Calculated properties

rev-vdW-DF2 run on WMoSe2Te2 (Pm, No. 6), 2D sheet, 3-layer slab finished: avg. NN distance rNN = 2.604 angstrom, thickness d from the bottommost to the topmost atom = 17.74 angstrom, average spacing between adjacent layers = 6.979 angstrom
PBE+D3(BJ) run on Sb2S3 (diantimony trisulfide) (C2/m, No. 12), 2D sheet, number of layers: 1 finished: avg. NN distance rNN = 2.503 angstrom, thickness d from the bottommost to the topmost atom = 6.653 angstrom, lattice parameter along the a axis = 3.785 angstrom, lattice constant b = 13.94 angstrom